CaRuGa2 (Pnma, No. 62), (100)-oriented surface, thickness t = 11.0 Å / r2SCAN meta-GGA / average nearest-neighbor distance 2.592 Å / height difference between the highest and lowest nuclei in the film 9.446 Å / shortest interatomic distance d_min 2.440 Å
LaFeSi2 (R-3m, No. 166), (11-20)-oriented surface, thickness t = 5.9 Å / DFT (PBEsol) (remark: doubtful) / average nearest-neighbor distance 2.473 Å / height difference between the highest and lowest nuclei in the film 3.944 Å / shortest interatomic distance d_min 2.275 Å
ordered MoS0.6Se1.4 (Cm, No. 8), 2D form, 2 monolayers / r2SCAN+D3(BJ) / average nearest-neighbor distance 2.464 Å / separation of the outermost nuclei along the surface normal 9.866 Å / mean interlayer spacing ⟨d⟩ 6.445 Å
Pd3AuZn4 (P4/mmm, No. 123), (110)-oriented surface, thickness t = 8.2 Å / r2SCAN meta-GGA / average nearest-neighbor distance 2.611 Å / height difference between the highest and lowest nuclei in the film 6.282 Å / shortest interatomic distance d_min 2.540 Å